## Na2H(BH4) [R3m]
DFT (r2SCAN) results
shear elastic modulus: 11 GPa
E: 27 GPa